crystal  symmetry  functional  ħω_p [eV]  RMS Fermi velocity [×10⁵ m/s]  λ × ρ0 [×10⁻¹⁶ Ω m²]  minimum plasma energy ħω_p [eV]  largest intraband plasma frequency [eV]  product of bulk resistivity and mean free path (ρ0λ) along the optimal axis [×10⁻¹⁶ Ω m²]
Fe4NbB2  Cmmm  DFT (r2SCAN)  4.30  4.54  13.4  4.09  4.45  11.8
Re2C  P63/mmc  DFT (r2SCAN)  6.20  8.57  11.0  5.10  7.96  6.77